First-principles data

[DFT (r2SCAN)] SnCaLi (space group P-6m2, No. 187), 119Sn Mössbauer effect: mean isomer shift against CaSnO3 or SnO2 = 1.91 mm/s
[DFT (r2SCAN)] Sc9Sn3N2 (space group P-3m1), 119Sn Mössbauer spectrum: mean isomer shift against CaSnO3 or SnO2 = 1.57 mm/s
[DFT (r2SCAN)] Sn3CoLa (space group I4mm, No. 107), 119Sn Mössbauer effect: mean isomer shift against CaSnO3 or SnO2 = 2.07 mm/s
[DFT (r2SCAN)] Sn2Ir3Ti2 (space group R3m, No. 160), 119Sn Mössbauer effect: mean isomer shift against CaSnO3 or SnO2 = 1.27 mm/s
[DFT (r2SCAN)] CoAu2Sn4 (space group C2/m), 119Sn Mössbauer spectrum: mean isomer shift against CaSnO3 or SnO2 = 2.16 mm/s
[DFT (r2SCAN)] Sn3Ti12Zr (space group Pmmm, No. 47), 119Sn Mössbauer effect: mean isomer shift against CaSnO3 or SnO2 = 1.51 mm/s
[DFT (r2SCAN)] Sn4Ga2Ba3 (space group C2/m, No. 12), 119Sn Mössbauer effect: mean isomer shift against CaSnO3 or SnO2 = 2.07 mm/s
[DFT (r2SCAN)] Ca4Al2Sn5 (space group P2/m), 119Sn Mössbauer spectrum: mean isomer shift against CaSnO3 or SnO2 = 2.15 mm/s
[DFT (r2SCAN)] La2Ni3IrSn4 (space group P-4m2), 119Sn Mössbauer spectrum: mean isomer shift against CaSnO3 or SnO2 = 1.67 mm/s
[DFT (r2SCAN)] Ca2IrSn2 (space group C2/m), 119Sn Mössbauer spectrum: mean isomer shift against CaSnO3 or SnO2 = 1.86 mm/s
[DFT (r2SCAN)] Sn3InSc2 (space group I4_1/amd, No. 141), 119Sn Mössbauer effect: mean isomer shift against CaSnO3 or SnO2 = 2.12 mm/s
[DFT (r2SCAN)] Sn6PdCa2 (space group Amm2, No. 38), 119Sn Mössbauer effect: mean isomer shift against CaSnO3 or SnO2 = 2.16 mm/s
[DFT (r2SCAN)] Sn2PtPd (space group P2_1/m, No. 11), 119Sn Mössbauer effect: mean isomer shift against CaSnO3 or SnO2 = 2.01 mm/s
[DFT (r2SCAN)] Sn4Mg3CaSr2 (space group P-4m2, No. 115), 119Sn Mössbauer effect: mean isomer shift against CaSnO3 or SnO2 = 2.05 mm/s
[r2SCAN+rVV10] Sn2SiSe4 (space group P2_1/m, No. 11), 119Sn Mössbauer effect: mean isomer shift against CaSnO3 or SnO2 = 3.61 mm/s
[r2SCAN+rVV10] Sn3Cs2Sb2S10 (space group P2_1/c, No. 14), 119Sn Mössbauer effect: mean isomer shift against CaSnO3 or SnO2 = 1.22 mm/s